r2SCAN+rVV10 gives SiH2I2 adsorbed on Si(111), with one CH3 on each top Si atom (coverage 0.87 per nm², intact) a Q_Bader(adsorbate), net of 0.02 e and a vacuum-level change caused by the adsorbate of -0.01 eV.
rev-vdW-DF2 gives the reaction Ru(Me-amd)* → Ru(CH3NC(CH3)NCH2)* + H* on Ru(0001) (Me-amd: N,N'-dimethylacetamidinate) (remark: this method puts whole depositions too far uphill) a reaction energy with each species adsorbed separately of -0.42 eV.
transition-state theory on PBEsol with r2SCAN+rVV10's prefactor predicts that a single Cu adatom on Cu(111) with a quarter monolayer of S (remark: not checked against measurements; the added element's arrangement is assumed) has a k_hop per path along the easiest direction (T = 25 °C) of 11000 s⁻¹, a k_hop per path along the easiest direction (T = 100 °C) of 630000 s⁻¹, a k_hop per path along the easiest direction (T = 250 °C) of 6.7e+07 s⁻¹ and a k_hop per path along the easiest direction (T = 400 °C) of 8.9e+08 s⁻¹.
LDA + Kubo-Greenwood on PBEsol geometries gives amorphous Cu65O35 (melt-quenched, atoms at rest) (remark: the same calculation in r2SCAN missed its lab check on glasses; the true value may be far higher, owing to localization; a learned potential made the glass) a resistivity at 0 K of 602 μΩ-cm.
HSE06 (relaxed in HSE06) predicts that interstitial H in amorphous In-Zn oxide (In:Zn = 1:1) (remark: a learned potential made the glass; not checked against measurements; in r2SCAN it would probably ionise first at some sites; a larger cell would probably lower r2SCAN's barrier at some sites) has a std. dev. of the lowest single-hop energy barrier over sites, H migration among metal sites, charge state -1 of 0.34 eV.
r2SCAN+rVV10 gives pyridine adsorbed on bare bixbyite In2O3(111) (associative (non-dissociative) adsorption at 0.56 nm⁻²) a shortest N(adsorbate)-In(surface) bond length of 2.41 Å and a largest change in d(C–N) from the free to the adsorbed molecule of 0.012 Å.
scalar-relativistic MP2 predicts that a free pair of neutral tungsten and thallium atoms (head-on approach along the lowest potential curve found, at the stated c.m. energy) (remark: not checked against measurements; lacks spin-orbit coupling, which matters here; less sure, as one determinant describes the pair poorly) has a closest-approach distance at 1 eV of 2.195 Å, a closest-approach distance at 3 eV of 2.057 Å, a closest-approach distance at 10 eV of 1.828 Å and a closest-approach distance at 30 eV of 1.575 Å.
r2SCAN on HSE06 geometries gives an oxygen–carbon defect pair (O_i–C_Si) in β-Si3N4 (space group #176) (charge -1, spin 1/2, about C1 symmetry, nucleus: O with 1 C at 1.22 Å, part of the defect, 4.3 Å from the atom with the most spin) (remark: this charge is never the stable one) an oxygen-17 quadrupole coupling constant (QCC) of 8.95 MHz and a Voronoi spin population of the atom of 0.000 electrons.
RPBE on r2SCAN geometries gives La on Ti's site in TiSi2 (space group Fddd) (remark: not checked against measurements) a dissolution energy of La with elemental bulk La and Ti as reference states of 4.27 eV.
optB88-vdW on rev-vdW-DF2 geometries predicts that an ordered monolayer of the thiol C11H24OS (R-SH → RS* + ½ H2, R = 11-hydroxyundecyl) on (110) face of bare molybdenum (3.58 molecules/nm², 1 per cell) (remark: this kind of calculation missed its lab check; such changes were mostly too negative; noisy by about 0.05 eV) has a work-function modification Δϕ due to the coating of -1.34 eV.
transition-state theory on ωB97M(2)//PBE0-D3(BJ) predicts that the gas-phase reaction SiF3(NHMe) → SiHF3 + HN=CH2 (remark: not checked against measurements) has a log10 of the first-order rate coefficient at the high-pressure limit, in s⁻¹, at 200 °C of -25.8, a log10 of the first-order rate coefficient at the high-pressure limit, in s⁻¹, at 300 °C of -19.1 and a log10 of the first-order rate coefficient at the high-pressure limit, in s⁻¹, at 400 °C of -14.3.
transition-state theory on optB88-vdW//r2SCAN+rVV10 predicts that Mo(CO)6 adsorbed on a full inhibitor layer of HCOOH (bound by HCOOH + OH* → CHO2* + H2O; 4.1 per nm²), less one molecule per cell, on amorphous SiO2 with 4.1 OH per 100 Å² of surface (A = 1.45 nm², P = 10 Pa) (remark: not checked against measurements; one patch of a glass that a learned potential made; the slab has a lower form; with estimated vibrations) has a log10(equilibrium coverage) of the molecularly adsorbed species at 250 °C, as a fraction of sites and with reactions neglected of -3.3.
LC-ωPBE-D3(BJ)/SMD//B3LYP-D4 predicts that the breaking of the silicon-silicon bond in Si(SiH3)2(OH)-SiH3 (a molecular model of silicon) by HF under aqueous conditions (1 further explicit water, etchant at 1 mol/L, associative path) (remark: this method missed its lab check) has a free energy of the pre-reaction complex with respect to the isolated reactants at 25 °C of 18.8 kJ/mol, an activation free energy ΔG‡ from the isolated reactants to TS1 at 25 °C (H transfer with formation of the Si-F bond) of 98.7 kJ/mol, a Gibbs energy change from the separated reactants to the first intermediate (adduct) at 25 °C of 69.3 kJ/mol, a G_rel of intermediate 2 after bond scission and attachment of a new group to the center (25 °C, reference: separated reactants) of 151.6 kJ/mol, a G_rel of the 3rd TS (H transfer, T = 25 °C, zero at separated reactants) of 157.4 kJ/mol and a product-complex free energy at 25 °C, referenced to the free reactants of -74.9 kJ/mol.
ωB97X-D3(BJ) gives gaseous Si(vinyl)F2⁻ (singlet, anion of: difluoro(vinyl)silicon) a Hirshfeld partial charge on silicon of -0.06 e, a vinyl ligand charge (Hirshfeld) of -0.33 e and a Hirshfeld partial charge on each fluorine atom of -0.30 e.
transition-state theory with Eckart tunneling on PW6B95-D3(BJ)//ωB97X-D3(BJ) predicts that the gas-phase ligand exchange Rh(C2H4)2Cp + AlCl3 → Rh(C2H4)2Cl + AlCpCl2 (remark: not checked against measurements; in ωB97M-V at 300 °C it's limited by the products' separation, so only an upper bound; a lower saddle may exist) has a log₁₀ of the second-order rate constant (cm³ molecule⁻¹ s⁻¹) in the infinite-pressure limit at 100 °C of -26.3, a log₁₀ of the second-order rate constant (cm³ molecule⁻¹ s⁻¹) in the infinite-pressure limit at 200 °C of -22.5, a log₁₀ of the second-order rate constant (cm³ molecule⁻¹ s⁻¹) in the infinite-pressure limit at 300 °C of -20.0 and a log₁₀ of the second-order rate constant (cm³ molecule⁻¹ s⁻¹) in the infinite-pressure limit at 400 °C of -18.2.
DFT (r2SCAN) predicts that Au on Ga's site in InGaZnO4 (space group P2/m) (with its cations ordered, in its lowest form at each charge) (remark: the supercell may bias an open shell's anisotropy; not checked against measurements) has a slope of defect formation energy vs. (001) biaxial tensile strain, charge state -1, Fermi level at VBM of -203 meV/% and a strain coefficient of the formation energy for uniaxial stress along [100], tension positive, charge state q = -1, E_F = VBM of -33 meV/%.